DFT results

Task: estimate the r²SCAN result for In substituting for Cd (site 2 of 7) in MgCd7S4Se4 (P1) (1 in 14).
Answer: lattice constant a 4.256 Å, lattice constant b 8.135 Å, lattice constant c 13.15 Å, mean distance from the doped site to its 4 nearest neighbours 2.622 Å and change in volume per atom 1.084 %

Q: What does GGA-PBEsol give for the (112̄0) Al₄N₂PAs surface (P3m1) (d_slab = 3.5 Å)?
A: The surface energy is 0.38 J/m².